First-principles data

Calculations on hcp cadmium metal in P6₃/mmc, No. 194 (-1.5% uniaxial deformation along [11-20]) with DFT-HSE06 (remark: doubtful) yield a mean Fermi velocity ⟨v_F⟩ of 12.70 10⁵ m/s.